Na$_2$CrO$_4$ (sodium chromate) (space group I$\bar{4}$2m, tetragonal); optPBE-vdW; calculated bandgap energy 3.07 eV